| Crystal | Space group | Functional | Result | measured |
|---|---|---|---|---|
| β-Ag2Te | - | r2SCAN+rVV10 | crystallographic density Dx 8.42 g/cm3; signed distance to the hull of all other phases (positive above) -45 meV atom⁻¹; cohesive energy 3.01 eV per atom; density of states at the Fermi energy 0.02 per eV per atom | density = 8.5 g/cm³ (hessite), cohesive energy = 2.82 eV per atom (heats of formation) |
| LiSiB6 | Cmce | r2SCAN | crystallographic density Dx 2.36 g/cm3; signed distance to the hull of all other phases (positive above) -67 meV atom⁻¹; cohesive energy 5.63 eV per atom | - |
| Ag2MnSiO4 | Pmn21 | r2SCAN+rVV10 | crystallographic density Dx 5.73 g/cm3; signed distance to the hull of all other phases (positive above) 245 meV atom⁻¹; cohesive energy 4.93 eV per atom | - |
| Al2Se3 | Cc | r2SCAN | crystallographic density Dx 3.81 g/cm3; signed distance to the hull of all other phases (positive above) -44 meV atom⁻¹; cohesive energy 3.96 eV per atom | density = 3.91 g/cm³ (monoclinic); Al2Se3 (phase not stated): cohesive energy = 3.93 eV per atom (heats of formation) |
| Cs8Sn7PoI8O48 | P3 | r2SCANh | crystallographic density Dx 4.86 g/cm3 | - |
| Ti2Ge2N | P63/mmc | PBEsol | crystallographic density Dx 6.20 g/cm3; signed distance to the hull of all other phases (positive above) 66 meV atom⁻¹; density of states at the Fermi energy 0.59 per eV per atom | - |
| Ba2Sr3O(O2)4 | C2/m | r2SCAN | crystallographic density Dx 5.15 g/cm3; signed distance to the hull of all other phases (positive above) 33 meV atom⁻¹; cohesive energy 4.69 eV per atom | - |
| Mg4Sc5In3S16 | R-3m | r2SCAN+rVV10 | crystallographic density Dx 3.22 g/cm3; signed distance to the hull of all other phases (positive above) 7 meV atom⁻¹; cohesive energy 4.73 eV per atom | - |
| Cs3Rb2AgP2 | P63/mmc | r2SCAN | crystallographic density Dx 3.87 g/cm3; signed distance to the hull of all other phases (positive above) 13 meV atom⁻¹; cohesive energy 2.00 eV per atom | - |
| HgZn3Si21P3 | P-3m1 | r2SCAN+rVV10 | crystallographic density Dx 3.13 g/cm3; signed distance to the hull of all other phases (positive above) 38 meV atom⁻¹; cohesive energy 4.25 eV per atom | - |
| Ni3Pd | P63/mmc | r2SCAN | crystallographic density Dx 9.97 g/cm3; signed distance to the hull of all other phases (positive above) 80 meV atom⁻¹; cohesive energy 4.44 eV per atom; density of states at the Fermi energy 1.28 per eV per atom | - |
| Ti5Te4 | I4/m | r2SCAN | crystallographic density Dx 5.97 g/cm3; signed distance to the hull of all other phases (positive above) -83 meV atom⁻¹; cohesive energy 4.40 eV per atom; density of states at the Fermi energy 0.52 per eV per atom | - |
| ZrGa2Ge | Amm2 | r2SCAN | crystallographic density Dx 7.10 g/cm3; signed distance to the hull of all other phases (positive above) 28 meV atom⁻¹; cohesive energy 4.29 eV per atom; density of states at the Fermi energy 0.26 per eV per atom | - |
| CsMg4As3 | P4/mmm | r2SCAN | crystallographic density Dx 3.49 g/cm3; signed distance to the hull of all other phases (positive above) -19 meV atom⁻¹; cohesive energy 2.85 eV per atom | - |
| LiZr2N3 | R3m | r2SCAN | crystallographic density Dx 5.17 g/cm3; signed distance to the hull of all other phases (positive above) 55 meV atom⁻¹; cohesive energy 6.19 eV per atom | - |
| YScNi2 | Amm2 | r2SCAN | crystallographic density Dx 5.72 g/cm3; signed distance to the hull of all other phases (positive above) 38 meV atom⁻¹; cohesive energy 4.75 eV per atom; density of states at the Fermi energy 0.74 per eV per atom | - |